Computed values

formula & space group & case & theory & remark & result \\
\hline
CdMg3Te4 & P-43m & Cd-site Li, ordered phase of the alloy & r²SCAN+rVV10 & - & Q_Bader(Li), q = -1 0.88 e \\
slab of Si0.5Ge0.5(100)-(2×1) with one Cl at each end of every surface dimer & - & one impact of a neutral 25 eV Xe atom, vertical incidence, aimed 0.1 Å from the highest Si, line passing 0.64 Å from an Cl at z = +1.9 Å and 0.10 Å from an Si at z = 0 (z up from the top), slab 0 K, at the projectile's peak force & r2SCAN & not checked against measurements; one trajectory, not a mean & relative potential energy (reference: substrate at rest, projectile far from the surface) 6.74 eV \\
α-cristobalite SiO2(101) with 4.9 single silanols per nm² & - & reaction O-Co(C5H5)* + HCOOH → O-Co(O2CH)* + CpH (co-reactant's ligand exchange; following O-H* + CoCp2 → O-Co(C5H5)* + CpH; the grafted Co is bonded to one O and one OH of the surface), 1.63 nm² cell & transition-state theory on rev-vdW-DF2//r²SCAN+rVV10 & r2SCAN+rVV10 missed its lab check on barriers; a lower path may exist; a spin crossing wasn't calculated; its electronic state is in doubt; the products lie above the transition state; the reference surface isn't in its lowest form & log10 of the rate coefficient in s⁻¹ for crossing the barrier out of the adsorbed state at 400 °C 5.7 \\
O3≡Si• dangling bond near the SiO2/Si0.5Ge0.5(001) interface, with the Si0.5Ge0.5 pseudomorphically strained to Si & - & 3.6 Å into the amorphous SiO2 from interface 2, total charge 0, reaction: Si-H + HCl → Si-Cl + H2 & r²SCAN + harmonic transition-state theory & one path at one site in one model; the products have a lower arrangement; only H's modes are counted; no tunnelling; not checked against measurements & reverse H/D kinetic isotope effect at 125 °C 2.1; reverse H/D kinetic isotope effect at 400 °C 2.1 \\